Calculated properties

α-cristobalite SiO2(101) with 4.9 single silanols per nm², band of the bend of OH bonded to Si (mixed with the Si-O stretch of OH bonded to Si; one mode per cell) at the reacting site after the step O-H* + Hf(MeCp)2Me(OMe) → O-Hf(MeCp)2Me* + MeOH, 1.6 nm² cell by r²SCAN+rVV10 (remark: not checked against measurements; the product may have lower forms) -> absolute IR intensity A per cell (E-field perpendicular to the surface) 82 km/mol